{"compound": "hydroxylated (-111) surface of monoclinic ZrO2 with 4.5 bridging OH groups per nm²", "system": "surface Zr atom (bonded to 6 O, and to Br of the adsorbate; 1.7 Å below the adsorbate-free surface's top heavy atom) beside reacted HBr (split into Br (on Zr) and H (on O)), adsorption density 0.75 nm⁻²", "method": "r2SCAN ΔSCF on r2SCAN+rVV10 geometries", "remark": "its lab check passed, but had no case like this; its calibration, in a metal, may not carry over; other products may be lower; less sure for a transition metal in a compound", "core-level Zr 3d5/2 binding energy (from the vacuum level of the adsorbate-free surface, calibrated to one measured line) [eV]": 186.20}